AlCsI6Sr (P312) by DFT-PBEsol -> volume 49 Å^3/atom
Br4K2NaRb (P2/m), -1.5% biaxial strain in the (001) plane by HSE06+BSE -> BSE refractive index at 589 nm 1.831
AlInO2 (I4mm) by G0W0+BSE -> BSE refractive index at 589 nm 2.394
PdSbTa6 (Pm-3) by WC -> D(E) averaged from about 0.2 eV below to about 0.2 eV above EF 1.444 states/eV per atom